Computed values

We ran DFT-r2SCAN on a Hf substitutional on Ti in tetragonal TiMnCu4Ga2 in P4/mmm (site fraction 1/4) and found that its substitutional energy is 0.09 eV. We ran DFT-r2SCAN on a neutral Hg-on-Sn antisite in HgSnS in P-1 (36-atom cell, from the pure elements) (remark: doubtful: it includes the strain energy of another functional's geometry) and found that its defect formation energy is 0.46 eV. When tetragonal TbRh2Ge2 in I4/mmm is calculated with PBEsol+DMFT, the largest long-lived d-shell local moment in the paramagnetic state is 0.038 Bohr magnetons, the instantaneous d-shell moment (maximum over sites) is 1.194 Bohr magnetons and the quasi-particle mass in units of the bare band mass is 1.056. We ran r2SCAN+D3(BJ)-ATM on a neutral Te antisite on the Ta site in trigonal ZrTaSeTe3 in P3m1 (24-atom host supercell) and found that its density of electronic states g(E) within roughly 0.4 eV on either side of the Fermi level is 0.414 states/eV per atom. When a Mg substitutional on Zn in tetragonal LaAu2Zn2 in I4/mmm (site fraction 1/10) is calculated with DFT-HSE06, the density of electronic states g(E) within roughly 0.4 eV on either side of the Fermi level is 0.459 states/eV per atom. We ran r2SCAN+rVV10 on monoclinic ZrReS4 in C2/m and found that its ΔHf is -1.12 eV/atom. We ran DFT-r2SCAN on the monoclinic FeCo3Pt (010) surface in P2_1/m (5.4 Å thick layer) and found that its net spin moment is 1.88 Bohr magnetons per atom. When a Cu substitutional on Si in zincblende SiGe (site fraction 1/27) is calculated with AM05 (remark: doubtful), the M_tot per cell is 0.002 Bohr magnetons and the largest on-site spin moment is 0.000 Bohr magnetons. We ran DFT-HSE06 on tetragonal Cs2HfBrCl4I in I4mm and found that its mean atomic volume is 37.1 Å³ per atom. We ran DFT-r2SCAN on cubic MgZrNi2 in Fm-3m and found that its density of electronic states g(E) within roughly 0.2 eV on either side of the Fermi level is 0.683 states/eV per atom and its average vF is 4.857 10⁵ m/s. We ran BEEF-vdW on Pu4BiSb3 in Pm-3m and found that its density of electronic states g(E) within roughly 0.4 eV on either side of the Fermi level is 3.420 states/eV per atom, its spin polarisation near the Fermi level is 90.74 %, its largest on-site spin moment is 5.192 Bohr magnetons and its E_mix (ref. PuBi and PuSb, both Fm-3m) is 14.48 meV per atom. We ran MACE-MPA-0 (machine-learned potential) on the (100) surface of ZrTiGeSi3 in C2 (6.5 Å film) and found that its surface formation energy is 1.55 J/m^2. We ran r2SCAN+rVV10 on a neutral H interstitial defect in tetragonal WCo3Ni4 in I4/mmm (32-atom host supercell) and found that its density of electronic states g(E) within roughly 0.4 eV on either side of the Fermi level is 0.782 states/eV per atom, its spin polarisation near the Fermi level is -42.34 %, its M_tot per cell is 24.84 Bohr magnetons and its largest on-site spin moment is 2.088 Bohr magnetons. When a Pb substitutional on Ga in cubic In6Ga2PtO8 in Fm-3m (site fraction 1/4) is calculated with DFT (LDA) (remark: doubtful: the moment doesn't fit the electron count, so bands are partly filled on this k-mesh), the M_tot per cell is 0.801 Bohr magnetons and the largest on-site spin moment is 0.039 Bohr magnetons. When a F substitutional on N in tetragonal CaRhN in P4/mmm (site fraction 1/8) is calculated with DFT-r2SCAN, the substitutional energy is -1.66 eV. We ran DFT-HSE06 on a Se substitutional on N (site 1 of 4) in monoclinic Sr2TaN3 in C2/c (site fraction 1/12) and found that its computed largest eigenvalue gap in the neighborhood of the Fermi level is 2.175 eV, its computed E_gap (HOMO-LUMO) is 0.591 eV, its M_tot per cell is 1 Bohr magnetons and its largest on-site spin moment is 0.126 Bohr magnetons. We ran DFT-PBEsol on cubic LiTaCoAl in F-43m and found that its frequency of the lowest Γ-point optical mode (negative values denote imaginary frequencies) is 220.9 cm-1. We ran DFT-HSE06 on the monoclinic Ti6C5O (010) surface in C2/m (13.6 Å thick layer) and found that its computed VBM–CBM gap is 0.00 eV. We ran DFT-HSE06 on the orthorhombic Fr2Ni3S4 (110) surface in Fmmm (7.6 Å thick layer) and found that its net spin moment is 0.15 Bohr magnetons per atom. When ilmenite-type nickel titanium trioxide is calculated with DFT-r2SCAN, the largest on-site spin moment is 1.643 Bohr magnetons and the median photon energy hν for optical transitions is 6.043 eV. Experimentally, NiTiO3 (R-3) has an ordered moment of 2.3 μB (for Ni, neutron diffraction). When a (110) film of TiMoGe4 (about 8 Å thick (on the ordered crystal's own axes), with Al for the outermost Ge) is calculated with DFT (LDA), the computed VBM–CBM gap is 0.00 eV. When Cs3RbTe2Cl8Br4 in P-4m2 is calculated with PET-MAD-S 1.6 (machine-learned potential), the incompressibility is 12 GPa. When a (001)-oriented film of Ir2RhAl8 (thickness ≈ 11 Å, indices referred to the ordered cell, Pt substituted for the outermost Al) is calculated with DFT-PBEsol, the density of electronic states g(E) within roughly 0.2 eV on either side of the Fermi level is 0.528 states/eV per atom. We ran vdW-DF2 on a Pb substitutional on In (site 3 of 6) in monoclinic In6AlAs4Sb3 in Cm (site fraction 1/18) (remark: doubtful: it includes the strain energy of another functional's geometry) and found that its substitutional energy is 0.66 eV.